BLYP gives the Ge_Ni defect (site 3 of 3) in rhombohedral Ba6Ni5O15 (barium nickel oxide) (R32, no. 155) (1/5 substitution) a calculated HOMO-LUMO gap of 0.236 eV.
PBEsol+D3(BJ) predicts that the neutral Cu_i defect in trigonal HgZn7S4Te4 (P3m1, no. 156) (cell size N_atoms = 48) has a calculated HOMO-LUMO gap of 0.000 eV.
MGGAC predicts that W substituting for Cu in stannite Cu2CdSiTe4 (I-42m) (25% W) has a calculated HOMO-LUMO gap of 0.000 eV.
vdW-DF-C09 predicts that the Al_In defect in chalcopyrite InGaSb2 (1/8 substitution) has a calculated HOMO-LUMO gap of 0.000 eV.